[r2SCAN+rVV10] layered hexagonal AlN doped with 16.7 cat% Sc, held flat, clamped to the wurtzite phase's (0001) plane at -3% biaxial strain, one quasi-random Al40Sc8N48 cell: volume per cation site = 19.05 Å³, c/a ratio = 1.499, mean in-plane stress (positive if tensile) = -54.5 GPa
[r2SCAN+rVV10] Ti-doped antipolar orthorhombic Pbca HfO₂ with 12.5% of the cation sites occupied by Ti, stress-free, one quasi-random Hf28Ti4O64 cell: volume per cation site = 32.23 Å³
[r2SCAN+rVV10] rock salt Al0.75Sc0.25N with Gd on 16.7% of the cation sites, stress-free, one quasi-random Al28Sc12Gd8N48 cell: volume per cation site = 20.89 Å³
[r2SCAN+rVV10] polar orthorhombic (Pca21) Hf0.5Zr0.5O2 with Ca on 3.12% of the cation sites and compensating vacancies on 1.56% of the O sites, (111) film at -3% biaxial strain, one quasi-random Zr16Hf15CaO63 cell, uniform polarization reversal with the polar and spacer layers swapping roles: volume per cation site (at the transition state) = 33.08 Å³, calculated band gap (at the transition state) = 4.09 eV
[r2SCAN+rVV10] Ca-doped polar orthorhombic HfO₂ (Pca2₁) with Ca on 3.12% of cation sites and charge-compensating vacancies on 1.56% of O sites, (001) film at +1% biaxial strain, one quasi-random Hf31CaO63 cell: volume per cation site = 33.74 Å³, mean polar displacement of the anions from their fluorite sites = 0.268 Å, mean in-plane stress (positive if tensile) = 4.5 GPa
[r2SCAN+rVV10] wurtzite AlN alloyed with Sc at 50% of the cation sites, (0001) film at 0% biaxial strain, one quasi-random Al24Sc24N48 cell: volume per cation site = 23.89 Å³, c/a ratio = 1.423, mean internal parameter u = 0.4208, mean in-plane stress (positive if tensile) = 0.0 GPa
[r2SCAN+rVV10] t-phase HfO₂ (space group P42/nmc) with 6.25 cation% La and 6.25 cation% Ta, clamped to the polar phase's (001) plane at -2% biaxial strain, in its own lowest orientation, one quasi-random Hf28La2Ta2O64 cell (remark: the tetragonal cell is distorted, and is tetragonal only on average): volume per cation site = 33.74 Å³, mean in-plane stress (positive if tensile) = -5.3 GPa
[r2SCAN+rVV10] polar o-ZrO₂ co-doped on the cation sublattice with Sc (3.12%) and Ta (3.12%), stress-free, one quasi-random Zr30ScTaO64 cell, lowest unconstrained path found for polarization reversal in 32 formula units: volume per cation site (at the transition state) = 33.79 Å³, calculated band gap (at the transition state) = 4.38 eV
[r2SCAN+rVV10] tetragonal (P42/nmc) HfO2, clamped to the polar phase's (011) plane at +3% biaxial strain, in its own lowest orientation (remark: the tetragonal cell is distorted, and is tetragonal only on average): volume per cation site = 34.08 Å³, mean in-plane stress (positive if tensile) = 5.6 GPa
[r2SCAN+rVV10] Y-doped polar orthorhombic Hf₀.₅Zr₀.₅O₂ (Pca2₁) with Y on 12.5% of cation sites and charge-compensating vacancies on 3.12% of O sites, stress-free, one quasi-random Hf14Zr14Y4O62 cell, uniform polarization reversal with oxygen crossing the cation planes, through Pbcm: volume per cation site (at the transition state) = 33.71 Å³, calculated band gap (at the transition state) = 3.71 eV
[r2SCAN+rVV10] Ce-doped antipolar orthorhombic Pbca Hf₀.₂₅Zr₀.₇₅O₂ with 3.12% of the cation sites occupied by Ce, stress-free, one quasi-random Zr24Hf7CeO64 cell: volume per cation site = 33.71 Å³
[r2SCAN+rVV10] Ba-doped polar orthorhombic HfO₂ (Pca2₁) with Ba on 3.12% of cation sites and charge-compensating vacancies on 1.56% of O sites, (111) film at +2% biaxial strain, one quasi-random Hf31BaO63 cell, uniform polarization reversal with the polar and spacer layers swapping roles: volume per cation site (at the transition state) = 35.55 Å³, calculated band gap (at the transition state) = 4.61 eV